Task: estimate the PBEsol result for the band of the bend of OH bonded to Si (the lower in wavenumber of 2 such; one mode per cell) at the reacting site after the step O-SiH3* + H2O → O-SiH2(OH)* + H2 (earlier: SiH3(NiPr2) binds at O-H and loses NiPr2 as HNiPr2) on alpha-cristobalite SiO2 (101) surface carrying 4.9 × 10¹⁴ single silanols/cm² (lateral cell size 1.6 nm²) (remark: such values missed their lab check in r2SCAN+rVV10; the product may have lower forms).
Answer: harmonic vibrational frequency 1040 cm⁻¹

Q: What does rev-vdW-DF2 give for the band of the Ge-Si stretch of SiH bonded to two Cl and Ge (mixed with the skeletal bend at SiH bonded to two Cl and Ge; one mode per cell) at the reacting site after the step SiH2Cl2(g) → SiHCl2* + H* (at two bonded surface atoms (bare Ge and bare Ge)) on Si(110) covered with hydrogen except at the reacting site (lateral cell size 1.3 nm²) (remark: the product may have lower forms)?
A: The harmonic vibrational frequency is 316 cm⁻¹.